Simulation summary

Q: What does Meep, on r2SCAN give for Sc2ZrRu3 (P4/mmm)?
A: The 365 nm extinction ratio as a wire-grid polarizer is 49.2 dB and the 365 nm transmittance as a wire-grid polarizer is 60 %.

Task: estimate the Meep, on r2SCAN+rVV10 with the gap of HSE06 result for Nb3ScSe6 (P6_322, hexagonal).
Answer: 365 nm extinction ratio as a wire-grid polarizer 25.5 dB and 365 nm transmittance as a wire-grid polarizer 67 %

Task: estimate the Meep, on r2SCAN with the gap of HSE06 result for Zn2Ge2Sb3As (C2).
Answer: 365 nm extinction ratio as a wire-grid polarizer 38.1 dB and 365 nm transmittance as a wire-grid polarizer 62 %

Q: What does Meep, on r2SCAN give for Ti20Ge9Sb3 (Pm, monoclinic)?
A: The 365 nm extinction ratio as a wire-grid polarizer is 25.7 dB and the 365 nm transmittance as a wire-grid polarizer is 66 %.